When ZrCoRuIn (space group No. 216) is calculated with r2SCAN+rVV10, the maximum magnetic moment on an individual atom is 1.09 μB, the μ_0M_s is 0.00 T, the abs(P(EF)) is 0.00 % and the energetic preference for ferromagnetism over the lowest-lying alternative ordering is -36 meV per magnetic atom.
When TaVO5 (space group No. 14) (element: V) is calculated with r2SCAN+U, harmonic, the r2SCAN+U frequency of the lowest zone-center optical mode (imaginary reported as negative) is 38 1/cm, the highest Γ-point phonon frequency without LO-TO splitting (r2SCAN+U) is 1068 1/cm, the lowest vibrational frequency among modes that double the unit cell (r2SCAN with Hubbard U, negative for an unstable mode) is 31 1/cm, the imaginary soft-mode frequency from r2SCAN with a Hubbard U correction (most negative value, 0 if none) is 0 1/cm, the upper limit of the r²SCAN+U phonon spectrum is 1069 1/cm and the average phonon frequency (r2SCAN+U) is 387 1/cm.
When Tl8CaO5 (space group No. 166) (carriers: both) is calculated with HSE06, the minimum vertical separation between the two lowest conduction bands near the CBM (HSE06, up to 5 eV) is 0.15 eV, the smallest principal hole effective mass (HSE06) is 0.72 m_0, the mh* in the heaviest direction (HSE06) is 3.20 m_0, the hole density-of-states effective mass (HSE06) is 3.04 m_0, the assured HSE06 hole DOS effective mass is 3.04 m_0 and the HSE06 hole complexity factor is 5.6.
We ran HSE06 on GaSi2P (space group No. 160) (temperature: 300) and found that its phonon thermal conductivity along c at room temperature from Boltzmann transport calculations with the HSE06 hybrid functional is 58.21 W/(m K).